First-principles data

Calculations on Cmcm BaPdS2(010) on Fd-3m Si(111) with r2SCAN+rVV10 yield a shortest distance across the interface of 2.22 Å.

With r2SCAN with HSE06 band edges, we obtain for the interface between Mg and Si(111) an n-type Schottky barrier of 0.459 eV and a p-type Schottky barrier of 0.660 eV. Experimentally, Mg on Si has a Schottky barrier for electrons of 0.4 eV (300 K, n-type, approximate) and a Schottky barrier for holes of 0.56 eV (single crystal, (111) face, p-type, C-V).